{"compound": "Ni2Fe", "space_group": "P2/m", "method": "MACE-MPA-0 (machine-learned potential)", "formation energy per atom [eV atom⁻¹]": -0.04}
{"compound": "K₂NaTa₃O₉", "space_group": "P3̄m1", "method": "GGA-PBEsol", "formation energy per atom [eV atom⁻¹]": -2.74}
{"compound": "HfZrSnSe₆", "space_group": "P312", "method": "TM", "remark": "doubtful: it includes the strain energy of another functional's geometry", "formation energy per atom [eV atom⁻¹]": -1.02}
{"compound": "Ge₄SSe₂Te", "space_group": "P2/m", "method": "DFT-LDA", "formation energy per atom [eV atom⁻¹]": -0.20}
{"compound": "Mo₂VSe₂Te₄", "space_group": "P3m1", "method": "MACE-MPA-0 (machine-learned potential)", "remark": "doubtful: it includes the strain energy of another functional's geometry", "formation energy per atom [eV atom⁻¹]": -0.42}
{"compound": "PdNiSn₂", "space_group": "P4mm", "method": "revTPSS", "remark": "doubtful: it includes the strain energy of another functional's geometry", "formation energy per atom [eV atom⁻¹]": -0.30}
{"compound": "Mn₂GeAl", "space_group": "P4/mmm", "method": "RPA@PBEsol", "remark": "doubtful: it includes the strain energy of another functional's geometry", "formation energy per atom [eV atom⁻¹]": -0.09}
{"compound": "CoPdAu₂In", "space_group": "P3m1", "method": "GGA-PBEsol", "formation energy per atom [eV atom⁻¹]": 0.07}